DFT results

amorphous InGaZnO4 (a-InGaZnO4), Zn atom (bonded to 5 O; 3.63 Å from the defect) at interstitial H (charge +1; as a hydroxyl; nearest metals Zn at 2.4 Å, Zn at 2.5 Å, Zn at 2.6 Å, In at 2.7 Å and Zn at 2.9 Å) by HSE06 on r²SCAN geometries (remark: such values missed their lab check; a learned potential made the glass; includes a lasting rearrangement of the glass) -> electric quadrupole interaction constant C_Q(⁶⁷Zn) -10.1 MHz